- H + Br system (two neutral atoms in free space), lowest electronic state found, relative to the separate atoms: scalar-relativistic CCSD(T) (remark: not checked against measurements) potential energy of interaction with the atoms 0.25 Å apart 447.4 eV, potential energy of interaction with the atoms 0.3 Å apart 294.9 eV, potential energy of interaction with the atoms 0.35 Å apart 205.4 eV, potential energy of interaction with the atoms 0.4 Å apart 149.0 eV, potential energy of interaction with the atoms 0.45 Å apart 110.9 eV, potential energy of interaction with the atoms 0.5 Å apart 83.62 eV
- Lu + W system (two neutral atoms in free space), lowest electronic state found, relative to the separate atoms: scalar-relativistic r2SCAN (remark: not checked against measurements; lacks spin-orbit coupling, which matters here) potential energy of interaction with the atoms 1.1 Å apart 153.2 eV, potential energy of interaction with the atoms 1.2 Å apart 93.32 eV, potential energy of interaction with the atoms 1.3 Å apart 57.17 eV, potential energy of interaction with the atoms 1.4 Å apart 34.52 eV, potential energy of interaction with the atoms 1.5 Å apart 20.41 eV, potential energy of interaction with the atoms 1.6 Å apart 11.80 eV
- an isolated pair of neutral Cr and Ni atoms, lowest electronic state found, relative to the separate atoms: scalar-relativistic Hartree-Fock (remark: not checked against measurements) potential energy of interaction with the atoms 2 Å apart 2.511 eV
- an isolated pair of neutral Mo and Ba atoms, lowest electronic state found, relative to the separate atoms: scalar-relativistic CCSD(T) (remark: not checked against measurements) potential energy of interaction with the atoms 0.35 Å apart 8806.4 eV, potential energy of interaction with the atoms 0.4 Å apart 6072.5 eV, potential energy of interaction with the atoms 0.45 Å apart 4379.6 eV, potential energy of interaction with the atoms 0.5 Å apart 3252.2 eV, potential energy of interaction with the atoms 0.6 Å apart 1857.2 eV, potential energy of interaction with the atoms 0.7 Å apart 1076.5 eV
- Ar + Ni system (two neutral atoms in free space), lowest electronic state found, relative to the separate atoms: scalar-relativistic PBE0 (remark: not checked against measurements) potential energy of interaction with the atoms 0.2 Å apart 9513.0 eV, potential energy of interaction with the atoms 0.25 Å apart 5926.3 eV, potential energy of interaction with the atoms 0.3 Å apart 3828.1 eV, potential energy of interaction with the atoms 0.35 Å apart 2562.6 eV, potential energy of interaction with the atoms 0.4 Å apart 1786.7 eV, potential energy of interaction with the atoms 0.45 Å apart 1295.5 eV
- an isolated pair of neutral Ar and Lu atoms, lowest electronic state found, relative to the separate atoms: scalar-relativistic ωB97M-V (remark: not checked against measurements) potential energy of interaction with the atoms 2.2 Å apart 1.942 eV, potential energy of interaction with the atoms 2.4 Å apart 1.033 eV, potential energy of interaction with the atoms 2.6 Å apart 0.577 eV, potential energy of interaction with the atoms 2.8 Å apart 0.336 eV, potential energy of interaction with the atoms 3 Å apart 0.198 eV, potential energy of interaction with the atoms 3.25 Å apart 0.096 eV
- Ar + Pb system (two neutral atoms in free space), lowest electronic state found, relative to the separate atoms: scalar-relativistic Hartree-Fock (remark: not checked against measurements; lacks spin-orbit coupling, which matters here) potential energy of interaction with the atoms 2.8 Å apart 0.368 eV, potential energy of interaction with the atoms 3 Å apart 0.185 eV
- an isolated pair of neutral Li and Sb atoms, lowest electronic state found, relative to the separate atoms: scalar-relativistic ωB97M-V (remark: not checked against measurements) potential energy of interaction with the atoms 0.8 Å apart 83.29 eV, potential energy of interaction with the atoms 0.9 Å apart 52.85 eV, potential energy of interaction with the atoms 1 Å apart 34.43 eV, potential energy of interaction with the atoms 1.1 Å apart 23.05 eV, potential energy of interaction with the atoms 1.2 Å apart 15.81 eV, potential energy of interaction with the atoms 1.3 Å apart 11.04 eV